Relaxed structures from a DFT study of C on O's site next to Ge on Ga's site in Ga2O3 (C2/m)

They can include metastable forms and reference structures, such as a clean host or a free molecule. Learned potentials proposed many of the starting structures, and made any amorphous part.

A periodic cell (CGa67GeO101, charge +1), relaxed in HSE06:
170
Lattice="-3.3664 -4.563 -11.2802 -1.3865 -12.168 5.6401 -10.8923 6.084 -5.6401" pbc="T T T"
Ga -13.578 1.512 -15.27
O -13.092 -4.572 -13.482
O -13.096 -1.525 -13.494
O -13.131 1.502 -13.496
Ga -10.239 -0.028 -12.956
Ga -10.211 -3.048 -12.944
O -9.216 -4.562 -12.653
O -9.225 -1.522 -12.658
Ga -13.423 -6.087 -12.315
Ga -13.429 -3.047 -12.329
Ga -13.456 -0.015 -12.331
O -5.411 -4.566 -11.653
O -11.542 -6.096 -11.618
O -11.55 -3.046 -11.642
O -11.562 -0.006 -11.649
O -13.576 -7.627 -10.873
O -7.462 -6.088 -10.92
O -13.587 -4.578 -10.906
O -7.465 -3.046 -10.919
O -13.599 -1.52 -10.921
Ga -11.696 -10.658 -10.232
Ga -11.704 -7.578 -10.201
Ga -5.573 -6.09 -10.24
Ga -11.708 -4.563 -10.203
Ga -5.577 -3.044 -10.235
Ga -11.713 -1.53 -10.236
Ga -11.718 1.495 -10.241
O -9.792 1.506 -9.957
O -3.654 -6.095 -9.941
O -9.793 -4.564 -9.91
O -9.801 -1.53 -9.913
O -9.804 -7.61 -9.811
Ga -8.79 -9.136 -9.621
Ga -8.797 -6.077 -9.615
Ga -8.806 -3.045 -9.616
Ga -8.805 -0.02 -9.631
O -12.063 -12.166 -9.091
O -5.905 -7.613 -9.084
O -5.908 -4.572 -9.086
O -12.057 -3.036 -9.07
O -5.912 -1.523 -9.079
O -12.05 0.003 -9.077
O -11.906 3.091 -9.133
O -12.015 -6.085 -9.019
O -11.979 -9.109 -8.923
O -8.358 0.011 -7.855
O -8.372 -12.17 -7.844
O -8.35 -9.151 -7.844
O -8.335 -6.069 -7.843
O -8.34 -3.029 -7.842
Ga -5.448 -13.688 -7.293
Ga -5.415 -10.66 -7.304
Ga -5.454 -7.618 -7.304
Ga -5.467 -4.573 -7.307
Ga -11.593 -3.029 -7.294
Ga -5.474 -1.52 -7.301
Ga -11.594 0.005 -7.298
Ga -11.58 3.055 -7.312
Ge -11.546 -9.12 -7.198
Ga -11.562 -6.088 -7.229
O -4.435 -12.184 -7.006
O -10.648 -10.647 -7.024
O -4.448 -9.128 -7.014
O -4.473 -6.092 -7.014
O -10.596 -4.53 -7.001
O -4.49 -3.046 -7.018
O -10.604 -1.509 -7.009
O -10.607 1.529 -7.031
O -10.586 4.571 -7.045
Ga -8.691 -13.696 -6.684
Ga -8.633 -10.664 -6.676
Ga -8.659 -7.604 -6.699
Ga -8.678 -4.545 -6.68
Ga -2.602 -3.065 -6.718
Ga -8.692 -1.512 -6.683
Ga -8.699 1.523 -6.7
C -10.647 -7.625 -6.413
O -12.963 -9.195 -6.071
O -6.795 -13.697 -6.006
O -6.75 -10.686 -6.01
O -6.806 -7.616 -6.01
O -13.01 -6.057 -5.987
O -6.781 -4.54 -5.994
O -6.806 -1.504 -5.998
O -6.814 1.543 -6.024
O -8.847 -12.182 -5.285
O -2.712 -4.551 -5.27
O -8.848 -3.022 -5.262
O -2.748 -1.548 -5.278
O -8.856 0.011 -5.281
O -8.856 3.05 -5.302
O -8.756 -9.264 -5.236
O -8.767 -5.98 -5.232
O -10.986 -7.627 -4.902
Ga -13.205 -7.572 -4.655
Ga -6.943 -12.176 -4.595
Ga -6.92 -9.142 -4.58
Ga -6.933 -6.067 -4.572
Ga -6.97 -3.04 -4.582
Ga -6.976 0 -4.592
Ga -6.964 3.036 -4.609
O -5.048 -15.216 -4.274
O -5.031 -12.176 -4.268
O -5.023 -9.124 -4.276
O -5.033 -6.086 -4.269
O -11.183 -4.561 -4.281
O -5.06 -3.042 -4.261
O -11.184 -1.523 -4.26
O -5.064 0.012 -4.271
O -11.177 1.516 -4.278
Ga -4.061 -13.698 -3.972
Ga -4.049 -10.652 -3.982
Ga -10.125 -9.197 -4.034
Ga -4.04 -7.604 -3.976
Ga -10.13 -6.027 -4.026
Ga -4.065 -4.557 -3.981
Ga -10.193 -3.035 -3.968
Ga -4.099 -1.514 -3.977
Ga -10.193 -0.003 -3.976
Ga -10.193 3.036 -3.987
O -7.259 -10.664 -3.425
O -7.286 -7.607 -3.438
O -7.277 -4.551 -3.397
O -7.299 -1.517 -3.422
O -7.308 1.527 -3.441
O -9.799 -9.093 -2.259
O -3.617 -13.699 -2.194
O -3.613 -10.637 -2.204
O -3.595 -7.599 -2.2
O -9.792 -6.111 -2.242
O -3.588 -4.551 -2.21
O -9.724 -3.059 -2.188
O -3.592 -1.518 -2.216
O -3.597 1.519 -2.209
Ga -6.83 -10.647 -1.651
Ga -6.827 -7.601 -1.665
Ga -6.828 -4.555 -1.625
Ga -6.839 -1.519 -1.649
O -5.861 -12.176 -1.355
O -5.849 -9.121 -1.362
O -5.844 -6.08 -1.356
O -11.982 -4.56 -1.359
O -5.851 -3.033 -1.321
Ga -3.962 -12.153 -1.069
Ga -3.938 -9.118 -1.04
Ga -10.073 -7.606 -1.042
Ga -3.928 -6.078 -1.047
Ga -10.078 -4.564 -1.029
Ga -3.929 -3.036 -1.048
Ga -3.936 0.001 -1.048
O -2.05 -9.121 -0.359
O -8.192 -7.597 -0.384
O -2.044 -6.079 -0.363
O -2.037 -3.038 -0.385
O -8.179 -4.572 -0.307
O -4.115 -10.637 0.379
O -4.096 -7.6 0.37
O -10.221 -6.064 0.376
O -4.092 -4.56 0.362
Ga -2.22 -10.633 1.04
Ga -2.198 -4.57 1.044
Ga -2.206 -7.606 1.051
O -6.447 -9.116 1.369
O -6.435 -6.083 1.377
Ga -5.463 -10.637 1.663
Ga -5.444 -7.606 1.657
O -2.443 -12.195 2.195
O -2.539 -9.13 2.213
O -2.533 -6.088 2.208
Ga -2.076 -12.161 3.994

A periodic cell (CGa67GeO101, net moment 1 μB), relaxed in HSE06:
170
Lattice="-3.3664 -4.563 -11.2802 -1.3865 -12.168 5.6401 -10.8923 6.084 -5.6401" pbc="T T T"
Ga -13.57 1.513 -15.267
O -13.099 -4.565 -13.49
O -13.105 -1.526 -13.49
O -13.126 1.503 -13.49
Ga -10.24 -0.035 -12.954
Ga -10.206 -3.053 -12.94
O -9.213 -4.566 -12.646
O -9.226 -1.528 -12.649
Ga -13.432 -6.084 -12.328
Ga -13.445 -3.046 -12.331
Ga -13.459 -0.011 -12.328
O -11.546 -6.089 -11.643
O -5.411 -4.563 -11.643
O -11.553 -3.045 -11.646
O -11.561 -0.014 -11.646
O -13.588 -7.622 -10.899
O -7.463 -6.086 -10.916
O -13.608 -4.557 -10.929
O -7.465 -3.043 -10.91
O -13.61 -1.519 -10.92
Ga -11.71 -10.672 -10.247
Ga -11.713 -7.582 -10.212
Ga -5.573 -6.086 -10.236
Ga -11.716 -4.554 -10.231
Ga -5.57 -3.041 -10.233
Ga -11.716 -1.524 -10.236
Ga -11.712 1.502 -10.237
O -3.656 -6.093 -9.926
O -9.799 -4.565 -9.906
O -9.8 -1.524 -9.909
O -9.798 1.514 -9.934
O -9.802 -7.611 -9.846
Ga -8.787 -9.136 -9.608
Ga -8.797 -6.076 -9.603
Ga -8.81 -3.044 -9.61
Ga -8.808 -0.005 -9.622
O -12.063 -12.184 -9.088
O -5.9 -7.61 -9.086
O -12.089 -6.053 -9.087
O -5.892 -4.562 -9.081
O -12.061 -3.03 -9.077
O -5.902 -1.521 -9.075
O -12.055 0 -9.077
O -12.018 3.051 -9.111
O -12.074 -9.169 -9.008
O -8.238 -9.191 -7.864
O -8.244 -6.035 -7.859
O -8.373 -12.171 -7.835
O -8.34 -3.031 -7.838
O -8.351 0.004 -7.848
Ga -5.448 -13.689 -7.297
Ga -5.441 -10.654 -7.303
Ge -11.558 -9.135 -7.293
Ga -5.463 -7.612 -7.305
Ga -11.586 -6.071 -7.293
Ga -5.467 -4.567 -7.3
Ga -11.594 -3.023 -7.301
Ga -5.452 -1.522 -7.298
Ga -11.592 0.008 -7.302
Ga -11.591 3.048 -7.318
O -4.45 -12.176 -7.01
O -10.649 -10.654 -7.048
O -4.465 -9.126 -7.017
C -10.555 -7.63 -6.978
O -4.478 -6.09 -7.011
O -10.601 -4.525 -7.019
O -4.47 -3.047 -7.012
O -10.602 -1.505 -7.012
O -10.603 1.529 -7.027
O -10.601 4.566 -7.026
Ga -8.693 -13.692 -6.676
Ga -8.652 -10.651 -6.67
Ga -8.636 -7.608 -6.731
Ga -8.688 -4.559 -6.676
Ga -2.566 -3.055 -6.702
Ga -8.687 -1.517 -6.682
Ga -8.688 1.521 -6.692
O -12.912 -9.196 -6.086
O -6.794 -13.695 -6.003
O -6.765 -10.681 -5.993
O -6.807 -7.614 -6.004
O -12.967 -6.048 -5.984
O -6.782 -4.539 -5.985
O -6.792 -1.51 -6.001
O -6.792 1.522 -6.004
O -8.852 -12.177 -5.279
O -2.707 -4.559 -5.279
O -8.843 -3.025 -5.267
O -2.685 -1.547 -5.276
O -8.847 0.005 -5.28
O -8.849 3.038 -5.286
O -8.807 -9.221 -5.239
O -8.81 -6.014 -5.238
Ga -6.944 -12.174 -4.592
Ga -6.954 -9.141 -4.575
Ga -13.094 -7.567 -4.586
Ga -6.962 -6.068 -4.575
Ga -6.953 -3.04 -4.588
Ga -6.952 -0.005 -4.595
Ga -6.96 3.027 -4.603
O -5.039 -15.212 -4.271
O -5.028 -12.175 -4.266
O -5.041 -9.127 -4.271
O -11.169 -7.605 -4.306
O -5.045 -6.082 -4.269
O -11.188 -4.561 -4.262
O -5.035 -3.034 -4.265
O -11.178 -1.527 -4.269
O -5.034 -0.001 -4.267
O -11.177 1.515 -4.281
Ga -4.05 -13.695 -3.973
Ga -4.05 -10.648 -3.982
Ga -10.185 -9.137 -3.996
Ga -4.058 -7.604 -3.979
Ga -10.181 -6.075 -3.991
Ga -4.058 -4.56 -3.983
Ga -10.19 -3.046 -3.976
Ga -4.041 -1.519 -3.982
Ga -10.192 -0.006 -3.985
Ga -10.194 3.036 -3.987
O -7.266 -10.667 -3.419
O -7.29 -7.606 -3.433
O -7.274 -4.546 -3.405
O -7.288 -1.519 -3.431
O -7.293 1.514 -3.436
O -3.598 -13.697 -2.198
O -3.607 -10.64 -2.203
O -9.744 -9.126 -2.215
O -3.606 -7.601 -2.203
O -9.738 -6.082 -2.205
O -3.598 -4.56 -2.208
O -9.729 -3.049 -2.196
O -3.591 -1.52 -2.205
O -3.604 1.523 -2.197
Ga -6.833 -7.605 -1.66
Ga -6.834 -1.523 -1.657
Ga -6.821 -10.655 -1.647
Ga -6.833 -4.558 -1.631
O -5.839 -12.179 -1.354
O -5.85 -9.124 -1.362
O -5.852 -6.083 -1.355
O -11.985 -4.561 -1.362
O -5.848 -3.038 -1.336
Ga -10.075 -7.608 -1.057
Ga -3.928 -12.164 -1.048
Ga -3.938 -9.122 -1.04
Ga -3.934 -6.081 -1.045
Ga -10.072 -4.565 -1.038
Ga -3.93 -3.04 -1.045
Ga -3.934 -0.001 -1.042
O -2.049 -9.111 -0.363
O -8.184 -7.606 -0.369
O -2.044 -6.08 -0.368
O -2.04 -3.042 -0.378
O -8.177 -4.563 -0.319
O -4.108 -10.631 0.371
O -4.1 -7.596 0.371
O -10.233 -6.086 0.367
O -4.094 -4.562 0.361
Ga -2.212 -10.637 1.046
Ga -2.202 -7.607 1.045
Ga -2.199 -4.569 1.042
O -6.437 -9.122 1.376
O -6.44 -6.08 1.386
Ga -5.445 -10.641 1.667
Ga -5.445 -7.603 1.665
O -2.548 -12.157 2.218
O -2.545 -9.123 2.21
O -2.522 -6.092 2.2
Ga -2.083 -12.162 3.989

A periodic cell (CGa67GeO101, charge -1), relaxed in HSE06:
170
Lattice="-3.3664 -4.563 -11.2802 -1.3865 -12.168 5.6401 -10.8923 6.084 -5.6401" pbc="T T T"
Ga -13.572 1.514 -15.251
O -13.093 -4.563 -13.475
O -13.11 -1.525 -13.479
O -13.134 1.503 -13.479
Ga -10.199 -3.033 -12.939
Ga -10.206 0.014 -12.932
O -9.227 -4.56 -12.64
O -9.22 -1.508 -12.64
Ga -13.444 -6.08 -12.312
Ga -13.438 -3.042 -12.324
Ga -13.448 -0.003 -12.314
O -11.544 -6.074 -11.611
O -5.425 -4.572 -11.627
O -11.547 -3.041 -11.643
O -11.548 -0.021 -11.64
O -13.593 -7.588 -10.901
O -7.468 -6.094 -10.917
O -13.595 -4.57 -10.909
O -7.465 -3.04 -10.91
O -13.607 -1.534 -10.909
Ga -11.72 -10.644 -10.225
Ga -11.702 -7.61 -10.232
Ga -5.577 -6.094 -10.242
Ga -11.696 -4.548 -10.236
Ga -5.588 -3.055 -10.232
Ga -11.707 -1.509 -10.235
Ga -11.703 1.54 -10.242
O -9.791 -7.604 -9.918
O -3.665 -6.092 -9.903
O -9.786 -4.561 -9.916
O -9.79 -1.523 -9.906
O -9.776 1.514 -9.907
Ga -8.808 -9.126 -9.629
Ga -8.806 -6.084 -9.623
Ga -8.804 -3.042 -9.617
Ga -8.801 -0.005 -9.617
O -12.068 -12.155 -9.062
O -12.037 -9.115 -9.072
O -5.906 -7.622 -9.086
O -5.929 -4.581 -9.074
O -12.027 -3.039 -9.081
O -5.896 -1.524 -9.074
O -12.03 0.007 -9.074
O -12.009 3.064 -9.097
O -11.969 -6.077 -9.017
O -8.351 -12.165 -7.853
O -8.353 -9.12 -7.853
O -8.325 -6.084 -7.856
O -8.347 -3.05 -7.843
O -8.339 -0.005 -7.843
Ga -5.453 -10.663 -7.317
Ga -11.603 -9.116 -7.293
Ga -5.45 -7.625 -7.31
Ga -5.463 -4.585 -7.305
Ga -11.597 -3.04 -7.299
Ga -5.418 -1.521 -7.294
Ga -11.575 0.002 -7.299
Ga -11.58 3.052 -7.323
Ge -11.639 -6.08 -7.24
O -10.59 -7.557 -7.083
O -10.59 -4.604 -7.083
O -4.462 -12.179 -7.023
O -10.593 -10.633 -7.019
O -4.459 -9.144 -7.023
O -4.474 -6.104 -7.009
O -4.489 -3.072 -7.011
O -10.585 -1.527 -7.02
O -10.59 1.527 -7.011
O -10.591 4.563 -6.976
Ga -8.688 -13.686 -6.691
Ga -8.685 -10.646 -6.696
Ga -8.665 -7.598 -6.694
Ga -8.666 -4.572 -6.689
Ga -2.567 -3.046 -6.666
Ga -8.674 -1.523 -6.686
Ga -8.674 1.516 -6.679
O -6.798 -13.695 -6.024
O -6.8 -10.651 -6.02
O -12.939 -9.226 -6.034
O -6.797 -7.609 -6.017
C -12.962 -6.084 -5.989
O -6.801 -4.574 -6.002
O -6.784 -1.519 -6.005
O -6.783 1.513 -5.999
O -8.845 -12.172 -5.278
O -8.849 -9.129 -5.289
O -8.852 -6.087 -5.296
O -2.722 -4.609 -5.265
O -8.845 -3.039 -5.287
O -2.782 -1.662 -5.26
O -8.841 0.003 -5.276
O -8.844 3.04 -5.263
Ga -6.962 -12.175 -4.603
Ga -6.971 -9.127 -4.6
Ga -13.1 -7.535 -4.638
Ga -6.968 -6.082 -4.596
Ga -6.968 -3.04 -4.591
Ga -6.948 0.004 -4.594
Ga -6.968 3.05 -4.583
O -5.069 -15.237 -4.304
O -5.053 -12.169 -4.31
O -5.066 -9.105 -4.321
O -5.064 -6.083 -4.272
O -11.161 -1.513 -4.267
O -5.05 0 -4.25
O -11.174 1.519 -4.269
O -11.133 -7.623 -4.215
O -11.13 -4.542 -4.217
O -5.085 -3.061 -4.24
Ga -4.093 -13.71 -4.017
Ga -4.092 -10.63 -4.018
Ga -10.173 -9.137 -3.959
Ga -4.071 -7.6 -3.981
Ga -10.188 -6.083 -3.969
Ga -4.067 -4.565 -3.983
Ga -10.17 -3.029 -3.957
Ga -4.072 -1.538 -3.979
Ga -10.181 0.004 -3.973
Ga -10.195 3.042 -3.976
O -7.285 -10.652 -3.438
O -7.321 -7.6 -3.447
O -7.332 -4.565 -3.438
O -7.313 -1.515 -3.43
O -7.305 1.524 -3.429
O -3.666 -13.757 -2.26
O -3.664 -10.578 -2.263
O -9.707 -9.138 -2.183
O -3.629 -7.589 -2.211
O -9.713 -6.083 -2.187
O -3.612 -4.562 -2.207
O -9.704 -3.024 -2.18
O -3.636 -1.53 -2.196
O -3.636 1.527 -2.196
Ga -6.811 -10.651 -1.655
Ga -6.867 -7.591 -1.667
Ga -6.856 -4.557 -1.667
Ga -6.846 -1.516 -1.656
O -5.813 -12.168 -1.373
O -5.882 -9.099 -1.381
O -5.871 -6.074 -1.378
O -5.869 -3.041 -1.366
O -11.975 -4.559 -1.348
Ga -3.857 -12.167 -1.122
Ga -3.936 -0.004 -1.057
Ga -3.957 -9.12 -1.032
Ga -10.072 -7.603 -1.042
Ga -3.945 -6.083 -1.048
Ga -10.07 -4.561 -1.045
Ga -3.944 -3.045 -1.048
O -2.045 -9.024 -0.403
O -8.194 -7.593 -0.352
O -2.035 -6.062 -0.375
O -8.187 -4.555 -0.355
O -2.038 -3.042 -0.379
O -4.171 -10.505 0.374
O -4.108 -7.56 0.361
O -10.239 -6.074 0.381
O -4.099 -4.558 0.357
Ga -2.206 -10.716 0.999
Ga -2.193 -7.623 1.023
Ga -2.195 -4.573 1.025
O -6.467 -9.104 1.4
O -6.439 -6.077 1.372
Ga -5.458 -10.629 1.659
Ga -5.448 -7.6 1.65
O -2.508 -9.147 2.172
O -2.533 -6.094 2.188
O -2.633 -12.166 2.298
Ga -2.086 -9.141 3.948
Ga -2.082 -12.167 4.011

A periodic cell (CGa67GeO101, charge +1), relaxed in DD-r2SCAN (26.5% exact exchange):
170
Lattice="-3.3153 -4.5262 -11.2031 -1.3831 -12.0698 5.6015 -10.7797 6.0349 -5.6015" pbc="T T T"
Ga -13.42 1.499 -15.165
O -12.937 -4.536 -13.39
O -12.941 -1.513 -13.401
O -12.976 1.49 -13.404
Ga -10.096 -3.025 -12.856
Ga -10.124 -0.031 -12.868
O -9.104 -4.527 -12.57
O -9.113 -1.513 -12.574
Ga -13.274 -6.039 -12.231
Ga -13.279 -3.024 -12.244
Ga -13.306 -0.015 -12.246
O -5.338 -4.53 -11.569
O -11.417 -3.023 -11.558
O -11.43 -0.007 -11.565
O -11.41 -6.048 -11.537
O -13.432 -7.566 -10.804
O -7.376 -6.04 -10.848
O -13.443 -4.541 -10.836
O -7.379 -3.022 -10.848
O -13.454 -1.508 -10.85
Ga -11.571 -10.573 -10.162
Ga -5.505 -6.042 -10.17
Ga -5.51 -3.02 -10.166
Ga -11.586 -1.518 -10.166
Ga -11.592 1.482 -10.17
Ga -11.578 -7.519 -10.134
Ga -11.581 -4.527 -10.137
O -3.606 -6.047 -9.869
O -9.685 1.495 -9.888
O -9.685 -4.528 -9.839
O -9.694 -1.517 -9.843
O -9.698 -7.549 -9.741
Ga -8.685 -9.062 -9.553
Ga -8.701 -0.019 -9.565
Ga -8.692 -6.028 -9.548
Ga -8.701 -3.021 -9.549
O -11.784 3.065 -9.07
O -11.942 -12.069 -9.028
O -5.842 -7.552 -9.02
O -11.897 -6.035 -8.962
O -5.845 -4.535 -9.023
O -11.937 -3.012 -9.008
O -5.85 -1.511 -9.017
O -11.928 0.002 -9.013
O -11.86 -9.039 -8.866
O -8.273 -12.072 -7.791
O -8.251 -9.076 -7.789
O -8.234 -6.02 -7.788
O -8.24 -3.005 -7.789
O -8.258 0.011 -7.802
Ga -5.358 -10.574 -7.254
Ga -5.393 -7.556 -7.253
Ga -5.409 -4.536 -7.257
Ga -5.416 -1.509 -7.253
Ga -11.465 3.029 -7.262
Ga -5.389 -13.578 -7.243
Ge -11.433 -9.05 -7.154
Ga -11.451 -6.033 -7.185
Ga -11.477 -3.003 -7.246
Ga -11.477 0.004 -7.248
O -4.38 -12.086 -6.961
O -10.533 -10.563 -6.979
O -4.392 -9.055 -6.968
O -4.416 -6.042 -6.968
O -10.482 -4.492 -6.958
O -4.434 -3.021 -6.973
O -10.49 -1.497 -6.964
O -10.494 1.516 -6.984
O -10.474 4.534 -6.997
Ga -2.564 -3.041 -6.67
Ga -8.604 1.511 -6.653
Ga -8.595 -13.586 -6.638
Ga -8.544 -10.578 -6.629
Ga -8.56 -7.541 -6.648
Ga -8.584 -4.509 -6.633
Ga -8.597 -1.501 -6.637
C -10.54 -7.564 -6.385
O -6.72 -13.586 -5.961
O -6.676 -10.599 -5.964
O -12.829 -9.125 -6.028
O -6.726 -7.555 -5.963
O -6.73 -1.492 -5.953
O -6.737 1.53 -5.978
O -12.874 -6.004 -5.945
O -6.704 -4.504 -5.949
O -8.758 -12.083 -5.253
O -8.766 3.025 -5.268
O -8.669 -9.184 -5.203
O -8.679 -5.936 -5.199
O -2.68 -4.515 -5.237
O -8.758 -2.999 -5.231
O -2.709 -1.536 -5.245
O -8.766 0.011 -5.249
O -10.886 -7.565 -4.86
Ga -6.873 -12.078 -4.564
Ga -13.06 -7.512 -4.626
Ga -6.897 -3.016 -4.552
Ga -6.904 0 -4.562
Ga -6.893 3.011 -4.577
Ga -6.849 -9.069 -4.548
Ga -6.861 -6.019 -4.541
O -11.073 -4.525 -4.251
O -4.997 -15.093 -4.242
O -4.979 -12.078 -4.236
O -4.97 -9.051 -4.243
O -4.98 -6.038 -4.235
O -5.005 -3.016 -4.229
O -11.073 -1.511 -4.228
O -5.011 0.011 -4.24
O -11.067 1.503 -4.245
Ga -3.999 -10.567 -3.955
Ga -10.024 -9.118 -4.005
Ga -10.03 -5.984 -3.999
Ga -4.016 -4.521 -3.953
Ga -4.045 -1.502 -3.951
Ga -10.085 3.01 -3.959
Ga -4.012 -13.588 -3.945
Ga -3.989 -7.544 -3.948
Ga -10.085 -3.012 -3.942
Ga -10.085 -0.004 -3.948
O -7.194 -10.579 -3.4
O -7.22 -7.547 -3.412
O -7.21 -4.514 -3.374
O -7.232 -1.505 -3.4
O -7.24 1.513 -3.417
O -3.57 -13.589 -2.181
O -3.568 -10.552 -2.189
O -9.697 -9.019 -2.242
O -3.549 -7.538 -2.185
O -9.691 -6.062 -2.227
O -3.542 -4.515 -2.195
O -9.622 -3.035 -2.175
O -3.544 -1.506 -2.202
O -3.55 1.506 -2.194
Ga -6.765 -7.54 -1.652
Ga -6.767 -10.562 -1.639
Ga -6.766 -4.519 -1.614
Ga -6.777 -1.507 -1.64
O -5.789 -9.048 -1.355
O -11.866 -4.523 -1.352
O -5.801 -12.079 -1.349
O -5.785 -6.031 -1.349
O -5.792 -3.01 -1.315
Ga -3.921 -12.056 -1.06
Ga -3.898 -9.045 -1.033
Ga -9.977 -7.545 -1.033
Ga -3.888 -6.029 -1.039
Ga -9.98 -4.528 -1.023
Ga -3.889 -3.012 -1.04
Ga -3.896 0 -1.041
O -2.028 -9.047 -0.353
O -8.112 -7.536 -0.377
O -2.022 -6.031 -0.356
O -2.015 -3.014 -0.377
O -8.099 -4.536 -0.303
O -4.08 -10.552 0.373
O -4.061 -7.538 0.364
O -10.129 -6.016 0.37
O -4.056 -4.523 0.357
Ga -2.202 -10.547 1.032
Ga -2.189 -7.544 1.043
Ga -2.181 -4.533 1.037
O -6.391 -9.043 1.363
O -6.378 -6.033 1.372
Ga -5.391 -7.545 1.646
Ga -5.41 -10.551 1.652
O -2.429 -12.098 2.179
O -2.527 -9.056 2.198
O -2.522 -6.039 2.194
Ga -2.07 -12.063 3.966

A periodic cell (CGa67GeO101, net moment 1 μB), relaxed in DD-r2SCAN (26.5% exact exchange):
170
Lattice="-3.3153 -4.5262 -11.2031 -1.3831 -12.0698 5.6015 -10.7797 6.0349 -5.6015" pbc="T T T"
Ga -13.414 1.501 -15.163
O -12.946 -4.529 -13.399
O -12.953 -1.513 -13.399
O -12.973 1.492 -13.399
Ga -10.095 -3.029 -12.852
Ga -10.128 -0.036 -12.866
O -9.105 -4.53 -12.563
O -9.117 -1.516 -12.565
Ga -13.285 -6.035 -12.244
Ga -13.298 -3.022 -12.247
Ga -13.312 -0.01 -12.244
O -11.418 -6.04 -11.56
O -5.34 -4.526 -11.561
O -11.423 -3.02 -11.563
O -11.432 -0.014 -11.563
O -13.466 -4.52 -10.859
O -13.446 -7.56 -10.829
O -7.379 -6.038 -10.845
O -7.382 -3.019 -10.839
O -13.467 -1.507 -10.85
Ga -11.586 -10.585 -10.178
Ga -5.506 -6.037 -10.167
Ga -11.593 -4.517 -10.163
Ga -5.504 -3.017 -10.164
Ga -11.592 -1.512 -10.167
Ga -11.588 1.49 -10.168
Ga -11.59 -7.522 -10.144
O -3.609 -6.044 -9.856
O -9.693 1.502 -9.864
O -9.697 -7.549 -9.778
O -9.694 -4.529 -9.835
O -9.696 -1.512 -9.838
Ga -8.707 -0.005 -9.556
Ga -8.685 -9.061 -9.542
Ga -8.695 -6.028 -9.537
Ga -8.708 -3.02 -9.544
O -11.944 -12.085 -9.025
O -5.839 -7.549 -9.024
O -11.974 -6.004 -9.027
O -5.832 -4.525 -9.02
O -11.943 -3.006 -9.015
O -5.842 -1.509 -9.013
O -11.936 -0.001 -9.015
O -11.9 3.025 -9.048
O -11.956 -9.097 -8.948
O -8.276 -12.072 -7.783
O -8.141 -9.115 -7.809
O -8.145 -5.987 -7.806
O -8.242 -3.007 -7.786
O -8.253 0.004 -7.795
Ga -5.386 -10.568 -7.254
Ga -5.406 -7.55 -7.256
Ga -5.411 -4.53 -7.252
Ga -11.48 -2.997 -7.253
Ga -11.477 0.009 -7.252
Ga -11.477 3.023 -7.269
Ga -5.392 -13.579 -7.248
Ge -11.446 -9.061 -7.246
Ga -11.476 -6.019 -7.247
Ga -5.397 -1.51 -7.25
O -4.397 -12.077 -6.966
O -10.538 -10.568 -7.002
O -4.411 -9.053 -6.973
O -4.424 -6.04 -6.966
O -10.49 -4.487 -6.975
O -4.418 -3.022 -6.968
O -10.49 -1.493 -6.968
O -10.491 1.517 -6.982
O -10.49 4.529 -6.981
C -10.448 -7.567 -6.939
Ga -8.542 -7.546 -6.683
Ga -2.533 -3.03 -6.655
Ga -8.601 -13.582 -6.631
Ga -8.564 -10.564 -6.625
Ga -8.596 -4.523 -6.631
Ga -8.595 -1.505 -6.636
Ga -8.595 1.509 -6.646
O -6.721 -13.584 -5.959
O -12.781 -9.122 -6.04
O -6.73 -7.552 -5.958
O -6.719 -1.498 -5.956
O -6.718 1.509 -5.96
O -6.692 -10.595 -5.948
O -12.836 -5.998 -5.941
O -6.708 -4.502 -5.94
O -8.762 3.014 -5.254
O -8.765 -12.077 -5.248
O -8.72 -9.144 -5.207
O -8.723 -5.968 -5.207
O -2.678 -4.522 -5.247
O -8.756 -3.001 -5.235
O -2.656 -1.535 -5.244
O -8.759 0.005 -5.248
Ga -6.875 -12.075 -4.562
Ga -12.966 -7.507 -4.557
Ga -6.884 -3.015 -4.558
Ga -6.883 -0.005 -4.565
Ga -6.89 3.004 -4.572
Ga -6.883 -9.067 -4.545
Ga -6.891 -6.019 -4.545
O -11.063 -7.544 -4.27
O -4.99 -15.089 -4.241
O -4.979 -12.077 -4.234
O -4.989 -9.054 -4.239
O -4.994 -6.034 -4.237
O -11.08 -4.525 -4.231
O -4.985 -3.009 -4.234
O -11.07 -1.515 -4.238
O -4.985 -0.001 -4.236
O -11.069 1.503 -4.249
Ga -4.002 -10.563 -3.955
Ga -10.079 -9.062 -3.967
Ga -4.01 -7.543 -3.952
Ga -10.077 -6.027 -3.964
Ga -4.011 -4.523 -3.956
Ga -3.994 -1.506 -3.955
Ga -10.086 -0.006 -3.957
Ga -10.088 3.011 -3.96
Ga -4.003 -13.584 -3.947
Ga -10.085 -3.022 -3.949
O -7.202 -10.581 -3.395
O -7.226 -7.545 -3.409
O -7.21 -4.51 -3.383
O -7.224 -1.506 -3.407
O -7.229 1.502 -3.413
O -3.555 -13.587 -2.184
O -3.564 -10.554 -2.189
O -9.641 -9.052 -2.2
O -3.562 -7.54 -2.188
O -9.636 -6.033 -2.191
O -3.555 -4.523 -2.193
O -9.628 -3.025 -2.183
O -3.548 -1.508 -2.191
O -3.561 1.51 -2.183
Ga -6.762 -10.569 -1.636
Ga -6.774 -7.544 -1.65
Ga -6.775 -4.521 -1.621
Ga -6.774 -1.511 -1.646
O -5.793 -9.05 -1.356
O -11.87 -4.524 -1.357
O -5.783 -12.081 -1.348
O -5.795 -6.034 -1.348
O -5.792 -3.014 -1.331
Ga -3.891 -12.066 -1.041
Ga -3.9 -9.048 -1.033
Ga -9.979 -7.547 -1.049
Ga -3.897 -6.032 -1.038
Ga -9.977 -4.528 -1.031
Ga -3.893 -3.016 -1.038
Ga -3.896 -0.001 -1.035
O -2.029 -9.037 -0.357
O -8.106 -7.545 -0.363
O -2.024 -6.031 -0.362
O -2.02 -3.018 -0.372
O -8.1 -4.526 -0.314
O -4.076 -10.545 0.364
O -4.067 -7.535 0.364
O -10.143 -6.037 0.36
O -4.061 -4.525 0.355
Ga -2.197 -10.551 1.038
Ga -2.187 -7.546 1.037
Ga -2.185 -4.531 1.034
O -6.383 -9.047 1.369
O -6.386 -6.03 1.38
Ga -5.395 -10.555 1.656
Ga -5.394 -7.541 1.653
O -2.539 -12.06 2.202
O -2.536 -9.049 2.195
O -2.513 -6.043 2.185
Ga -2.078 -12.064 3.96
